Calculated properties

bare (110) face of RuAl, surface Ru atom (bonded to 6 Al and 4 Ru, and to Al of the adsorbate; level with the adsorbate-free surface's top heavy atom) beside reacted AlMe2(OiPr) (split into C4H10AlO (on Al and Ru) and CH3 (on Ru)), adsorption density 1.00 nm⁻² by r²SCAN+rVV10 (remark: other products may be lower) → d<sub>min</sub>(Ru–Al) 2.54 angstrom, largest bonded Ru–Al distance 2.65 angstrom, shortest Ru-Ru bond distance 2.90 angstrom, d<sub>max</sub>(Ru–Ru) 3.12 angstrom, distance from surface Ru to the bonded Al atom of the adsorbate 2.53 angstrom